{"formula": "clean ruthenium (0001) surface", "case": "reaction [C2H5O]* + Hf(NEtMe)4 → NEtMe* + [C2H5O]Hf(NEtMe)3 (Hf(NEtMe)4 = tetrakis(ethylmethylamido)hafnium) at a full inhibitor layer of ethanol (bound by EtOH → C2H5O* + ½ H2; 5.7 per nm²), less one molecule per cell,, 1.57 nm² surface unit cell, gas-phase pressure of 10 Pa", "xc": "transition-state theory on rev-vdW-DF2//r2SCAN+rVV10", "remark": "not checked against measurements; an unconfirmed saddle; the top may be a constrained point on the way into the layer; with estimated vibrations", "lg(k/s⁻¹) for the reaction starting from the adsorbed state, 250 °C": -6.1}
{"formula": "amorphous In-Ga-Zn oxide (In:Ga:Zn = 1:1:2)", "case": "Zn atom (bonded to 4 O; 3.49 Å from the defect) at an O vacancy holding two H (charge +2; as one H on metal and a hydroxyl; the missing O was bonded to 2 In and 2 Zn; nearest metals In at 2.0 Å, Zn at 2.5 Å, In at 2.8 Å, Zn at 3.1 Å and Zn at 3.5 Å)", "xc": "HSE06 on r2SCAN geometries", "remark": "such values missed their lab check; a learned potential made the glass", "⁶⁷Zn quadrupolar coupling constant C_Q [MHz]": 30.2}
{"formula": "PO* dissociation to O* and P* on the Al-terminated θ-CuAl₂(001) surface", "xc": "rev-vdW-DF2", "remark": "not checked against measurements", "ΔE_rxn (species adsorbed separately) [eV]": -1.72}
{"formula": "wurtzite GaN", "sg": "P63mc", "case": "Si on N's site, in its lowest form at each charge", "xc": "HSE06", "remark": "not checked against measurements", "shift of the defect formation energy on -1.5% hydrostatic volume change, q = -1, Fermi level pinned at the valence band maximum [meV]": 352, "shift of the defect formation energy on +1.5% hydrostatic volume change, q = -1, Fermi level pinned at the valence band maximum [meV]": -346, "ΔE_form (-2% biaxial strain, (001) plane, q = -1, E_F at VBM) [meV]": 618, "ΔE_form (+2% biaxial strain, (001) plane, q = -1, E_F at VBM) [meV]": -757, "change in defect formation energy at -1% strain under uniaxial stress along [100] for charge state -1, most favorable orientation, Fermi level at the VBM [meV]": 66, "change in defect formation energy at +1% strain under uniaxial stress along [100] for charge state -1, most favorable orientation, Fermi level at the VBM [meV]": -144}